Y4InSe3 (#139), S_Se (site 2 of 2), 1 in 15 / DFT-r2SCAN / mean density of states in a window of roughly ±0.4 eV centred on E_F: 0.298 states/eV per atom
B8As3P5 (#8) / DFT-HSE06 / energy of mixing ΔE_mix (reference states: BP and BAs, both in space group P63mc): 10.43 meV atom⁻¹
Ir5Rh(110) surface (#38), 6.9 Å film / DFT-PBEsol / ⟨d_NN⟩: 2.584 Å / film thickness t from the outermost nuclear positions: 5.474 Å / smallest interatomic separation: 2.569 Å
YPd7Si2(100) surface (#139), 6.0 Å film / HSE12 / mean density of states in a window of roughly ±0.2 eV centred on E_F: 0.255 states/eV per atom